{"compound": "orthorhombic InI2F", "space_group": "Cmcm", "method": "r2SCAN+rVV10", "cell volume per atom [A^3/atom]": 38.1}
{"compound": "monoclinic BaP3", "space_group": "C2/m", "method": "r2SCAN+rVV10", "cell volume per atom [A^3/atom]": 24.2}